Computed values

(010)-oriented Ni2RhGe3 surface in Cmmm, nonmagnetic calculation by DFT (r2SCAN) => E_surf 1.38 J/m^2
TiRhSi in Pnma, (201) surface by DFT (r2SCAN) => E_surf 2.37 J/m^2
(103)-oriented NbPd2 surface in I4/mmm by DFT (r2SCAN) => E_surf 2.28 J/m^2
(110)-oriented BeAl2SiO6 surface in P2_1/c by DFT (r2SCAN) => E_surf 1.51 J/m^2
(114)-oriented V3WRe5Al surface in I4/mmm by DFT (r2SCAN) => E_surf 3.65 J/m^2
(110)-oriented Cs2KB6O10Br surface in Cm by DFT (r2SCAN) (remark: may be polar) => E_surf 0.47 J/m^2
MgRuAl2 in Fm-3m, (100) surface by DFT (r2SCAN) => E_surf 0.88 J/m^2
BaSnSeS in P21/c, (100) surface by r2SCAN+rVV10 => E_surf 0.51 J/m^2
(311)-oriented pyrochlore Pb2Ta2O7 surface in Fd-3m by r2SCAN+rVV10 => E_surf 0.96 J/m^2
(26-1)-oriented Ti2Cr2ZnSi7 surface in C2/c by DFT (r2SCAN) => E_surf 1.47 J/m^2
AlIr2O6 in C2/m, (021) surface by DFT (r2SCAN) => E_surf 2.00 J/m^2
(11-20)-oriented hexagonal HoGaO3 surface in P6_3cm by DFT (r2SCAN) => E_surf 0.95 J/m^2
(110)-oriented Mg8Ni5O16 surface in Pmmm by DFT (r2SCAN) => E_surf 1.14 J/m^2
AlSi2C2N in Cmc21, (110) surface by r2SCAN+rVV10 => E_surf 2.68 J/m^2
Cu2TiAl in Fm-3m, (111) surface by DFT (r2SCAN) => E_surf 2.08 J/m^2
(331)-oriented CoNiAl2 surface in Fm-3m by DFT (r2SCAN) => E_surf 2.36 J/m^2